Calculated properties

At the r2SCAN+rVV10 on rescaled rev-vdW-DF2 geometries level, subsurface interstitial B under the Rh(111) surface (1.8 B atoms/nm², most stable site 2.15 to 4.3 Å deep) (remark: the same calculation in rev-vdW-DF2 missed its lab check on pure metals; the slab may have a lower magnetic state) shows an energy of absorption per B atom from BH3 gas with release of 3/2 H2 gas (negative if exothermic) of -1.16 eV and an energy referenced to boron adsorbed on the surface of 0.20 eV. According to RPBE on rescaled rev-vdW-DF2 geometries, interstitially dissolved N in the subsurface region of IrAl(110) terminated by Al and Ir (2.0 N/nm², most stable site at a depth of 2.15–4.3 Å) (remark: the same calculation in rev-vdW-DF2 missed its lab check on pure metals; a whole plane shifted sideways, so it may depend on the slab's size) has an energy of absorption per N atom from NH3 gas with release of 3/2 H2 gas (negative if exothermic) of 4.40 eV and an energy referenced to nitrogen adsorbed on the surface of 2.88 eV. At the rev-vdW-DF2 level, subsurface interstitial P under the Si-terminated CoSi2(111) surface (2.0 P atoms/nm², most stable site 2.58 to 5.16 Å deep) (remark: this method missed its lab check on pure metals; the thin clean slab is slightly more stable with its upper planes slid; metastable, as a structure with a displaced host atom lies over 1 eV lower) shows an energy of absorption per P atom from PH3 gas with release of 3/2 H2 gas (negative if exothermic) of 2.54 eV and an energy referenced to phosphorus adsorbed on the surface of 3.17 eV. According to r2SCAN+rVV10 on rescaled rev-vdW-DF2 geometries, subsurface interstitial N under the stepped Mo(321) surface (1.8 N atoms/nm², most stable site 2.15 to 4.3 Å deep) (remark: the same calculation in rev-vdW-DF2 missed its lab check on pure metals) has an energy of absorption per N atom from NH3 gas with release of 3/2 H2 gas (negative if exothermic) of 1.30 eV and an energy referenced to nitrogen adsorbed on the surface of 2.01 eV. At the rev-vdW-DF2 level, phosphorus interstitial in the subsurface region of tetragonal MoSi2(112) (Si-terminated) (1.2 × 10¹⁴ P atoms/cm², most stable position down to a depth of 2.15 Å) (remark: this method missed its lab check on pure metals; a host atom moved far off its site; metastable, as a structure with a displaced host atom lies over 1 eV lower) shows an energy of absorption per P atom from PH3 gas with release of 3/2 H2 gas (negative if exothermic) of 3.20 eV and an energy referenced to phosphorus adsorbed on the surface of 4.26 eV. At the BEEF-vdW on rescaled rev-vdW-DF2 geometries level, interstitial O in the Cu(100) subsurface (1.7 × 10¹⁴ O atoms/cm², most stable position down to a depth of 2.15 Å) (remark: the same calculation in rev-vdW-DF2 missed its lab check on pure metals) shows a ΔE_abs of O vs. gas-phase H2O − H2 (negative = exothermic) of 2.61 eV and an energy referenced to oxygen adsorbed on the surface of 2.15 eV. At the rev-vdW-DF2 level, interstitially dissolved O in the subsurface region of NiSi(111) terminated by Ni and Si (axes b < a < c, 1.3 O atoms/nm², most stable site 2.15 to 4.3 Å deep) (remark: this method missed its lab check on pure metals) shows a ΔE_abs of O vs. gas-phase H2O − H2 (negative = exothermic) of 1.78 eV and an energy referenced to oxygen adsorbed on the surface of 3.11 eV. According to RPBE on rescaled rev-vdW-DF2 geometries, subsurface interstitial H under the Si-terminated C54-TiSi2(111) surface (axes a < b < c, 1.5 H atoms/nm², most stable site 2.15 to 4.3 Å deep) (remark: the same calculation in rev-vdW-DF2 missed its lab check on pure metals; the clean surface is partly reconstructed) has an absorption energy per H atom with respect to H2 gas (negative when exothermic) of 0.72 eV and an energy referenced to hydrogen adsorbed on the surface of 0.87 eV. According to rev-vdW-DF2, interstitially dissolved B in the subsurface region of NiAl(110) terminated by Al and Ni (1.4 B/nm², most stable site at a depth of 2.15–4.3 Å) (remark: this method missed its lab check on pure metals; a whole plane shifted sideways, so it may depend on the slab's size) has an energy of absorption per B atom from BH3 gas with release of 3/2 H2 gas (negative if exothermic) of 1.23 eV and an energy referenced to boron adsorbed on the surface of 1.58 eV. At the BEEF-vdW on rescaled rev-vdW-DF2 geometries level, N at a subsurface interstitial site of Si-terminated IrSi(011) (axes b < a < c, 1.3 N atoms/nm², most stable site up to 2.15 Å deep) (remark: the same calculation in rev-vdW-DF2 missed its lab check on pure metals) shows an energy of absorption per N atom from NH3 gas with release of 3/2 H2 gas (negative if exothermic) of 2.95 eV and an energy referenced to nitrogen adsorbed on the surface of 1.32 eV. According to r2SCAN+rVV10 on rescaled rev-vdW-DF2 geometries, interstitial N in the Ir(111) subsurface (1.7 × 10¹⁴ N atoms/cm², most stable position down to a depth of 2.15 Å) (remark: the same calculation in rev-vdW-DF2 missed its lab check on pure metals) has an energy of absorption per N atom from NH3 gas with release of 3/2 H2 gas (negative if exothermic) of 2.68 eV and an energy referenced to nitrogen adsorbed on the surface of 1.99 eV. According to r2SCAN+rVV10 on rescaled rev-vdW-DF2 geometries, H at a subsurface interstitial site of Sc-terminated ScSi(010) (axes c < a < b, 1.7 H atoms/nm², most stable site up to 2.15 Å deep) (remark: the same calculation in rev-vdW-DF2 missed its lab check on pure metals) has an absorption energy per H atom with respect to H2 gas (negative when exothermic) of 0.46 eV and an energy referenced to hydrogen adsorbed on the surface of 0.85 eV. According to RPBE on rescaled rev-vdW-DF2 geometries, interstitial Cl in the Ru(0001) subsurface (1.7 Cl/nm², most stable site at a depth of 2.15–4.3 Å) (remark: the same calculation in rev-vdW-DF2 missed its lab check on pure metals; metastable, as a structure with a displaced host atom lies over 1 eV lower) has a Cl absorption energy relative to gas-phase HCl − ½ H2 (negative = exothermic) of 7.69 eV and an energy referenced to chlorine adsorbed on the surface of 8.84 eV. At the rev-vdW-DF2 level, subsurface interstitial H under the Al(111) surface (2.0 H atoms/nm², most stable site 2.15 to 4.3 Å deep) (remark: this method missed its lab check on pure metals) shows an absorption energy per H atom with respect to H2 gas (negative when exothermic) of 0.57 eV and an energy referenced to hydrogen adsorbed on the surface of 0.34 eV. At the RPBE on rescaled rev-vdW-DF2 geometries level, interstitial H in the Nb(110) subsurface (1.6 H/nm², most stable site at a depth of 2.15–4.3 Å) (remark: the same calculation in rev-vdW-DF2 missed its lab check on pure metals) shows an absorption energy per H atom with respect to H2 gas (negative when exothermic) of -0.29 eV and an energy referenced to hydrogen adsorbed on the surface of 0.51 eV. According to BEEF-vdW on rescaled rev-vdW-DF2 geometries, interstitially dissolved C in the subsurface region of RhAl(110) terminated by Al and Rh (1.3 × 10¹⁴ C atoms/cm², most stable position down to a depth of 2.15 Å) (remark: the same calculation in rev-vdW-DF2 missed its lab check on pure metals) has an absorption energy E_abs (C from gaseous CH4 minus 2 H2, negative values exothermic) of 4.04 eV and an energy referenced to carbon adsorbed on the surface of 0.84 eV. At the r2SCAN+rVV10 on rescaled rev-vdW-DF2 geometries level, subsurface interstitial N under the Al/Sc-terminated Al3Sc(111) surface (1.1 N atoms/nm², most stable site up to 2.15 Å deep) (remark: the same calculation in rev-vdW-DF2 missed its lab check on pure metals) shows an energy of absorption per N atom from NH3 gas with release of 3/2 H2 gas (negative if exothermic) of -0.39 eV and an energy referenced to nitrogen adsorbed on the surface of -0.03 eV. At the rev-vdW-DF2 level, interstitial F in the Pt(111) subsurface (2.1 × 10¹⁴ F atoms/cm², most stable position down to a depth of 2.15 Å) (remark: this method missed its lab check on pure metals; metastable, as a structure with a displaced host atom lies lower) shows a F absorption energy relative to gas-phase HF − ½ H2 (negative = exothermic) of 4.61 eV and an energy referenced to fluorine adsorbed on the surface of 3.91 eV. According to rev-vdW-DF2, O absorbed interstitially just under the Al-terminated (001) surface of CuAl2 (θ phase) (1.4 × 10¹⁴ O atoms/cm², most stable position down to a depth of 2.15 Å) (remark: this method missed its lab check on pure metals) has a ΔE_abs of O vs. gas-phase H2O − H2 (negative = exothermic) of -1.40 eV and an energy referenced to oxygen adsorbed on the surface of 0.71 eV. According to RPBE on rescaled rev-vdW-DF2 geometries, subsurface interstitial H under the Si-terminated TaSi2(10-12) surface (1.0 H atoms/nm², most stable site up to 2.15 Å deep) (remark: the same calculation in rev-vdW-DF2 missed its lab check on pure metals) has an absorption energy per H atom with respect to H2 gas (negative when exothermic) of 0.69 eV and an energy referenced to hydrogen adsorbed on the surface of 0.90 eV. At the rev-vdW-DF2 level, subsurface interstitial P under the Al-terminated γ-TiAl(110) surface (indices of the four-atom cell, 1.5 P atoms/nm², most stable site up to 2.15 Å deep) (remark: this method missed its lab check on pure metals) shows an energy of absorption per P atom from PH3 gas with release of 3/2 H2 gas (negative if exothermic) of 0.12 eV and an energy referenced to phosphorus adsorbed on the surface of 1.63 eV. According to BEEF-vdW on rescaled rev-vdW-DF2 geometries, C at a subsurface interstitial site of Al-terminated RuAl(100) (1.4 × 10¹⁴ C atoms/cm², most stable position down to a depth of 2.15 Å) (remark: the same calculation in rev-vdW-DF2 missed its lab check on pure metals) has an absorption energy E_abs (C from gaseous CH4 minus 2 H2, negative values exothermic) of 3.21 eV and an energy referenced to carbon adsorbed on the surface of 0.71 eV. According to RPBE on rescaled rev-vdW-DF2 geometries, interstitial P in the W(110) subsurface (1.8 P/nm², most stable site at a depth of 2.15–4.3 Å) (remark: the same calculation in rev-vdW-DF2 missed its lab check on pure metals) has an energy of absorption per P atom from PH3 gas with release of 3/2 H2 gas (negative if exothermic) of 5.98 eV and an energy referenced to phosphorus adsorbed on the surface of 8.23 eV. According to rev-vdW-DF2, subsurface interstitial C under the Ta(110) surface (1.6 C atoms/nm², most stable site up to 2.15 Å deep) (remark: this method missed its lab check on pure metals) has an absorption energy E_abs (C from gaseous CH4 minus 2 H2, negative values exothermic) of 0.11 eV and an energy referenced to carbon adsorbed on the surface of 0.04 eV.